First-principles data

With revTPSS, we obtain for KCu₄S₃ in P4/mmm (remark: doubtful: the average over energy may be far from the value at the Fermi level itself, and can even change the other way) a density of states within about 0.2 eV of the Fermi level of 0.496 states/eV per atom.
With optPBE-vdW, we obtain for Ti₃Ni₂Zn₃ in P6̄2m (with the lattice vectors of Ti₃Ni₂Au₃) a density of states within about 0.2 eV of the Fermi level of 0.990 states/eV per atom.
Calculations on La₂Cu₂Zn in Immm with DFT-PBEsol yield a density of states within about 0.2 eV of the Fermi level of 0.841 states/eV per atom, a shear modulus (Hill average) of 18.31 GPa, a Young's modulus (Hill average) of 50.24 GPa, a Drude plasma energy (mean over directions) of 3.499 eV, a resistivity times mean free path, ρλ (mean over directions) of 15.08 10⁻¹⁶ Ω m² and a Poisson's ratio (Hill average) of 0.372.
Calculations on CaLaPdGa in F4̄3m with DFT (r2SCAN) yield a density of states within about 0.2 eV of the Fermi level of 0.714 states/eV per atom and a mean Fermi velocity of 4.422 10⁵ m/s.
Calculations on tantalum(IV) fluoride in I4/mmm (-3% (001) biaxial strain, out-of-plane dimension fixed) with r²SCAN+D3(BJ) yield a density of states within about 0.2 eV of the Fermi level of 0.513 states/eV per atom, an energy relative to the unstrained cell of 27.61 meV/atom and a mean in-plane stress, positive in tension of -11.99 GPa.
Calculations on LiSe₈ in C2 with DFT-PBEsol yield a density of states within about 0.2 eV of the Fermi level of 0.227 states/eV per atom.
Calculations on B2 rhodium aluminide in Pm3̄m (-1% uniaxial deformation along [110]) with DFT (r2SCAN) yield a density of states within about 0.2 eV of the Fermi level of 0.264 states/eV per atom, a mean Fermi velocity of 5.844 10⁵ m/s, an energy relative to the unstrained cell of 1.216 meV/atom and a uniaxial stress, positive in tension of -2.963 GPa.
With LAK, we obtain for NbPd2 in Immm (-3% biaxial strain in the (100) plane) a density of states within about 0.2 eV of the Fermi level of 0.565 states/eV per atom and a mean Fermi velocity of 5.203 10⁵ m/s.
With BLYP, we obtain for MgZrRu4 in F-43m a density of states within about 0.2 eV of the Fermi level of 1.291 states/eV per atom.
With r²SCAN+SOC, we obtain for zinc tin diarsenide in R3m a density of states within about 0.2 eV of the Fermi level of 0.032 states/eV per atom.
With DFT (r2SCAN), we obtain for Mg₄AuCu₃ in P4/mmm a density of states within about 0.2 eV of the Fermi level of 0.277 states/eV per atom.
With HISS, we obtain for SiGe4C in P3m1 (at 6 GPa) a density of states within about 0.2 eV of the Fermi level of 0.030 states/eV per atom.
Calculations on VSnS₂Se₂ in P3̄m1 with DFT (LDA) yield a density of states within about 0.2 eV of the Fermi level of 0.355 states/eV per atom, a spin polarisation near the Fermi level of 62.89 % and a largest spin moment on one atom of 1.089 μB.
Calculations on TaTiW2 in Fm-3m with DFT (LDA) yield a density of states within about 0.2 eV of the Fermi level of 1.085 states/eV per atom and a mean Fermi velocity of 5.692 10⁵ m/s.
With hybrid DFT (HSE06), we obtain for Sn3Si6C in Imm2 (at 2 GPa) a density of states within about 0.2 eV of the Fermi level of 0.090 states/eV per atom.
With rSCAN, we obtain for ZrTiV2N2 in Pm a density of states within about 0.2 eV of the Fermi level of 0.495 states/eV per atom.